titanium monoxide (P$\bar{6}$2m, no. 189), (11$\bar{2}$1) face by r2SCAN => surface energy σ 2.09 J/m^2
Ca$_{2}$La$_{6}$N$_{9}$Ni$_{3}$Y (C2/m, no. 12), (100) face by r2SCAN => surface energy σ 0.65 J/m^2
BiTaCl8 (C2/c), (111) surface by r2SCAN+rVV10 => surface energy σ 0.13 J/m^2
Ca5Ni9 (R3m), (10-11) surface by r2SCAN => surface energy σ 1.06 J/m^2